Calculated properties

formula, symmetry, functional, result
BaSrNi2O6, P-6m2, r2SCAN + spin-orbit coupling, SOC-induced valence-band spin splitting 0.00 meV; magnitude of the conduction-band spin splitting 2 meV
C8H2N10O9, Fdd2, r2SCAN + spin-orbit coupling, SOC-induced valence-band spin splitting 0.00 meV; magnitude of the conduction-band spin splitting 0.00 meV
C15H13Cl2N3O5, Cc, HSE06, calculated direct gap Eg^dir 3.62 eV; calculated E_gap with SO coupling 3.62 eV
Ba3Zn2Bi4, C2/m, r2SCAN+rVV10, shear modulus 18.8 GPa; Young's modulus 47.4 GPa; Poisson's ratio (μ) 0.26; ρ_calc 7.29 g cm⁻³; inverse volume compressibility 32.5 GPa; universal elastic anisotropy index 0.70
SrScRh2, P4/mmm, r2SCAN, Sc 3d electron count per atom (filled states) 1.7; barycentre of the filled part of the Sc 3d band referenced to the Fermi energy -2.29 eV; Rh 4d electron count per atom (filled states) 8.7; barycentre of the filled part of the Rh 4d band referenced to the Fermi energy -1.97 eV
Na3Tl3CoBr8, R-3m, HSE06, calculated band gap Eg 3.16 eV
La2Ga3Ge, Pmm2, r2SCAN, formation enthalpy -0.85 eV per atom
GeAs2O4, P21/c, r2SCAN, As 4p electron count per atom (filled states) 1.7; occupied As 4p band center relative to the valence band maximum -4.50 eV; O 2p electron count per atom (filled states) 4.9; occupied O 2p band center relative to the valence band maximum -4.12 eV
Gd3AgSiS7, P63, r2SCAN, E_hull 0.0 meV per atom; cohesive energy 5.06 eV per atom; ρ_calc 5.47 g cm⁻³
TiPdZn, P4/nmm, r2SCAN, worst-axis resistivity scaling figure of merit ρ0 × λ 19.7 ×10⁻¹⁶ Ω m²
Gd2AgAl3, R-3m, r2SCAN, mean Bader charge on gadolinium atoms 1.21 e; mean Bader charge on silver atoms -1.53 e; mean Bader charge on aluminum atoms -0.30 e
ordered Zr3In0.5Ga0.5, P4/mmm, r2SCAN, N_4d(EF) of Zr in states/(eV·Zr atom) 0.75; N_5s(EF) of In in states/(eV·In atom) 0.013; N_5p(EF) of In in states/(eV·In atom) 0.22; N_4s(EF) of Ga in states/(eV·Ga atom) 0.017; N_4p(EF) of Ga in states/(eV·Ga atom) 0.20
BaGeTeO6, P-6c2, r2SCAN, magnitude of CQ(Ge) 4.00 MHz; highest ν_NQR(Ge) 0.667 MHz; electric field gradient Vzz at Te 2.40 ×10²¹ V/m²; η of the EFG at Te 0.00; electric field gradient Vzz at O 10.1 ×10²¹ V/m²; η of the EFG at O 0.80
Ta3NbPt, P21/m, r2SCAN, Ta 5d electron count per atom (filled states) 4.0; barycentre of the filled part of the Ta 5d band referenced to the Fermi energy -2.20 eV; Nb 4d electron count per atom (filled states) 4.3; barycentre of the filled part of the Nb 4d band referenced to the Fermi energy -1.91 eV; Pt 5d electron count per atom (filled states) 8.8; barycentre of the filled part of the Pt 5d band referenced to the Fermi energy -4.20 eV
Zr2Cu7, C2/m, r2SCAN, N_4d(EF) of Zr in states/(eV·Zr atom) 1.35; N_3d(EF) of Cu in states/(eV·Cu atom) 0.17
C10H17N3PbS2, P-1, r2SCAN+rVV10, electric field gradient Vzz at Pb 8.47 ×10²¹ V/m²; η of the EFG at Pb 0.91
KLiS, P63/mmc, r2SCAN, mean Bader charge on potassium atoms 0.78 e; mean Bader charge on lithium atoms 0.87 e; mean Bader charge on sulfur atoms -1.65 e
Mo6AlSn, Pm-3, r2SCAN, reflectance at a wavelength of 450 nm 57 %; reflectance at a wavelength of 550 nm 60 %; reflectance at a wavelength of 633 nm 59 %; reflectance at a wavelength of 650 nm 59 %
Mg2In6Ga, C2/m, r2SCAN, "unscreened free-electron (Drude) plasma energy 7.59 eV; minimum principal-axis bare plasma energy ħω_p,min 7.24 eV; lowest plasmon energy ħω_pl 11.52 eV; localised surface plasmon Q factor (−ε1/ε2) for 633 nm light 2.5; solar absorptance αs (opaque) 11 %; daylight transmittance of a 10 nm film 13 %"
C8H5CuN7O2, P-1, r2SCAN+rVV10, electron effective mass along a direction 13° from [100] 40 m_0
Ba11Os4O24, I41/a, r2SCAN, linear pressure coefficient of Eg -1.5 meV/GPa; calculated dE_g/d ln V 0.14 eV; calculated aV (lowest direct gap) 0.06 eV; volume scaling exponent of the magnetic moment 0.13; inverse volume compressibility 91.9 GPa
La2RhPd3Ge4, P-4m2, r2SCAN, color coordinate L* 76; redness (a*) -1; yellowness (b*) 7; CIELAB chroma C* 7
YRhAl2, Cmcm, r2SCAN, Rh–Al nearest-neighbor distance 2.54 Å; Y–Rh nearest-neighbor distance 2.80 Å
ZrCo3B, Pm-3m, r2SCAN, largest sphere-integrated spin magnetic moment 0.78 Bohr magnetons